Computed values

With rev-vdW-DF2//r2SCAN+rVV10, we obtain for the reaction O-H* + SiH3(NSi2H6) → O-SiH2(NSi2H6)* + H2 (first ligand exchange) on OH-terminated amorphous SiO2 (4.1 OH/nm²) (lateral cell area of 1.45 nm²) (remark: r2SCAN+rVV10 missed its lab check on barriers; one patch of a glass that a learned potential made) an activation barrier relative to the adsorbed state of 1.45 eV, a TS energy vs. separated reactants of 0.78 eV, an activation energy of the reverse reaction starting from the adsorbed products of 2.13 eV and an overall barrier height, largest energy difference between any state and a later, higher one, counting desorption of 1.45 eV.
With HSE06-D3(BJ)//r2SCAN+rVV10 with a CCSD(T) cluster correction, we obtain for the reaction Si2H6(g) → Si2H5* + H* (dissociative adsorption) at the two atoms of one dimer (bare Si and bare Si) on otherwise chlorine-covered silicon (001)-(2×1) surface (lateral cell area of 2.36 nm²) (remark: r2SCAN+rVV10 missed its lab check on barriers) an activation barrier relative to the adsorbed state of 0.34 eV, a TS energy vs. separated reactants of -0.36 eV and a reverse activation energy of 2.13 eV.
With optB88-vdW//r2SCAN+rVV10, we obtain for the reaction OH* + benzotriazole → C6H4N3* + H2O on amorphous Al2O3 with 7.2 OH per nm² (1.11 nm² cell) (remark: r2SCAN+rVV10 missed its lab check on barriers; a higher saddle may lie on the way; includes a surface proton's move; one patch of a glass that a learned potential made; other bonds change too; the slab has a lower form) an activation energy from the adsorbed state of 0.59 eV.
Calculations on the reaction SiH4(g) → SiH3* + H* (dissociative adsorption; SiH3 goes to the P atom and H to the In atom) at the two atoms of one dimer (bare In and bare P) on mixed-dimer (2×4) reconstruction of clean InP(001) (lateral cell area of 2.77 nm²) with ωB97M-V//r2SCAN+rVV10 (remark: r2SCAN+rVV10 missed its lab check on barriers) yield an activation barrier relative to the adsorbed state of 0.95 eV, a TS energy vs. separated reactants of 0.72 eV, a reverse activation energy of 1.48 eV and an overall energy barrier (largest rise from any state to a later one) of 0.95 eV.
With HSE06-D3(BJ)//r2SCAN+rVV10, we obtain for the reaction Ru(PhEt)(Et-chd) → Ru(PhEt)* + Et-chd (Ru(PhEt)(Et-chd) = (1-ethyl-1,4-cyclohexadiene)(ethylbenzene)ruthenium) on a-HfO2 with a surface OH coverage of 6.7 per nm² (slab cell with a surface area of 1.19 nm²) (remark: r2SCAN+rVV10 missed its lab check on barriers; a higher saddle may lie on the way; a lower path may exist; a structure isn't fully relaxed; crowded by its periodic images; one patch of a glass that a learned potential made; the saddle may be that of another motion) an activation energy from the adsorbed state of 2.53 eV.
Calculations on the reaction SiH2Cl2(g) → SiHCl2* + H* (dissociative adsorption; SiHCl2 goes to the Si atom and H to the Ge atom) at the two atoms of one dimer (bare Si and bare Ge) on clean Si0.5Ge0.5(001)-(2×1) with a_in-plane = a_Si (ε = −2.0%) (lateral cell area of 2.36 nm²) with rev-vdW-DF2//r2SCAN+rVV10 (remark: r2SCAN+rVV10 missed its lab check on barriers; one random arrangement of the alloy) yield an activation barrier relative to the adsorbed state of 0.54 eV, a TS energy vs. separated reactants of 0.09 eV, a reverse activation energy of 1.84 eV and an overall energy barrier (largest rise from any state to a later one) of 0.54 eV.
With HSE06-D3(BJ)//r2SCAN+rVV10, we obtain for the etch step (*N)2(*NH)SiF + H2O(g) → (*N)(*NH)SiF(OH) + *NH (H2O breaking the Si-N back bond (to *N)) on β-Si3N4(0001) slab capped with 6.0 OH/nm² and 6.0 NH/nm² (1.50 nm² slab model) (remark: r2SCAN+rVV10 missed its lab check on barriers; a higher saddle may lie on the way; the saddle covers only a later part of the step; the saddle may be that of another motion; the surface is metastable, as it has a lower form) an activation barrier relative to the adsorbed reactants of 1.88 eV and an E_TS (relative to separated reactants) of 1.35 eV.
With ωB97M-V//r2SCAN+rVV10 with a CCSD(T) cluster correction, we obtain for the reaction CH3* + H* → CH2* + H2(g) (elimination from an adsorbed fragment; the group's H leaves with the other site's H, and its C atom bonds to that site) at an atom of a step's edge and a top atom bonded to it (C-CH3 and Si-H) on H-precovered 4H-SiC(0001) surface with bilayer steps, bare only where the reaction needs open sites (lateral cell area of 2.62 nm²) (remark: not checked against measurements) a barrier height of 3.83 eV and an activation energy of the reverse reaction starting from the adsorbed products of 1.41 eV.